| crystal | system | method | remark | result |
|---|---|---|---|---|
| structurally rearranged amorphous SiO2 carrying free OH groups after adsorbing 2.8 HCl molecules per square nanometer | 1.45 nm² surface cell | r²SCAN+rVV10 | a rebuilt layer, which a real surface needn't reach; from a provisional projection; one patch of a glass that a learned potential made | avg. ICOHP (Si–O back bonds, intact), before modification, surface Si binding 1 added Cl -8.72 eV; post-modification mean ICOHP of surviving back bonds to O at surface Si bonded to 1 added Cl -8.75 eV |
| Ti⁺ + F + 2e⁻ channel of gas-phase TiF electron ionization | - | CCSD(T)//ωB97X-D3(BJ) | not checked against measurements | reaction threshold energy from thermochemistry at 0 K 12.78 eV |
| O interstitial in an amorphous In-Zn mixed oxide (In:Zn = 1:5 by moles of metal) | at a site where it rests at charge 0 as a peroxide ion, with O bonded to Zn at 1.96 Å, Zn at 2.01 Å, Zn at 2.17 Å, and O bonded to Zn at 2.05 Å, In at 2.20 Å | HSE06 hybrid DFT | a learned potential made the glass; not checked against measurements, and a related check on crystals missed; the RPA puts such levels lower in energy; one site in one model | (2−/0) charge transition level below the CBM 0.58 eV |
| an extra Rh atom in hydrogenated amorphous silicon carbonitride (SiCN:H) with 39% H | charge +2, Fermi level at mid-gap, mean over cells' lowest sites | DD-PBE0 on r²SCAN geometries | not checked against measurements; the glass is a bond-switching model; the glass settled further in some cells | solution energy referenced to the isolated Rh atom -0.46 eV |
| AlHMe2 adsorbed on bare Ir(111) | coverage 0.98 per nm², reacted: split into AlCH3 (on Ir), H (on Ir) and CH3 (on Ir), 1 Al-H and 1 Al-C bonds opened | rev-vdW-DF2 | the same calculation in r2SCAN+rVV10 missed its lab check; counts from the monomer, though the vapour can be largely dimers; other products may be lower | adsorption energy with surface reaction, referenced to the gas-phase molecule (exothermic negative) -3.51 eV |
| atomic H adsorbed on diamond(111), with one H on each top C atom | coverage 1.14 per nm² | r²SCAN+rVV10 | not checked against measurements | adsorption energy E_ads (negative = exothermic) -0.12 eV; adsorption energy E_ads, with ½ E(H2) as the adsorbate reference 2.21 eV |
| amorphous InGaZnO4 of low density (5.24 g/cm³) | O atom (bonded to 2 In and 2 Ga; to 1 In and 2 Ga without the defect; 2.61 Å from the defect) at interstitial H (charge -1; as H on metal; nearest metals Ga at 1.5 Å, Zn at 2.7 Å, Ga at 2.8 Å, Ga at 3.0 Å and In at 3.0 Å) | r2SCAN meta-GGA | not checked against measurements; a learned potential made the glass; usually not the lowest form at this charge; without the cell's charged background, about 0.2 eV higher per unit of positive charge; with the core hole its sign may differ | O 1s binding energy shift without final-state effects, relative to the O average in the defect-free film -0.01 eV; initial-state O 1s core-level shift (CLS) from the same atom's binding energy in the pristine structure 0.02 eV |
| isolated system of one neutral copper atom and one neutral tantalum atom | ΔE = E_pair − ΣE_atom, lowest electronic state identified | scalar-relativistic r²SCAN | not checked against measurements; lacks spin-orbit coupling, which matters here | potential energy of interaction with the atoms 1.6 Å apart 6.448 eV; potential energy of interaction with the atoms 1.8 Å apart 1.055 eV; potential energy of interaction with the atoms 2 Å apart -1.206 eV; potential energy of interaction with the atoms 2.2 Å apart -2.057 eV |
| clean Si(001)-(2×1) surface | reaction Sn (second layer) + Si (top layer) → Sn (top layer) + Si (second layer) (direct exchange between the top two layers; the two bonded atoms swap places directly, with no adatom or vacancy to help), 2.36 nm² surface cell | HSE06-D3(BJ)//r²SCAN+rVV10 | not checked against measurements; a bare dimer is flat rather than buckled in some state; its electronic state is in doubt | reaction energy -0.40 eV; ΔE to the best-site product found -0.67 eV |
| gas-phase dissociative electron attachment e⁻ + TaF5(NMe3) → TaF5⁻ + NMe3 | - | PBE0-D3(BJ)//ωB97X-D3(BJ) | not checked against measurements | reaction threshold energy from thermochemistry at 0 K 0.23 eV |
| single O atom inserted into amorphous TiSi | in one cell, at the most stable site, with nearby atoms Ti 2.02, Ti 2.03, Ti 2.10, Ti 2.17, Ti 2.23 Å away | r2SCAN meta-GGA | a learned potential made the glass | net Bader charge of the oxygen atom -1.37 e; O partial volume (approx.) 3.7 Å³; max. host atom displacement (Si moves most) 1.46 angstrom |
| baddeleyite (ZrO2) | V_{O}–V_{O} complex, most favourable atomic arrangement for each defect charge | HSE06 hybrid DFT | the supercell may bias an open shell's anisotropy; not checked against measurements | formation energy relative to the unstrained crystal at -1.5% hydrostatic volume strain, charge -1, Fermi energy at the valence band edge -21 meV; formation energy relative to the unstrained crystal at +1.5% hydrostatic volume strain, charge -1, Fermi energy at the valence band edge 24 meV; change in defect formation energy at -2% biaxial strain in the (001) plane for charge state -1, with the Fermi level at the VBM 114 meV; change in defect formation energy at +2% biaxial strain in the (001) plane for charge state -1, with the Fermi level at the VBM -137 meV; change in defect formation energy at -1% strain under uniaxial stress along [100], charge state -1, Fermi level at the VBM 54 meV; change in defect formation energy at +1% strain under uniaxial stress along [100], charge state -1, Fermi level at the VBM -59 meV |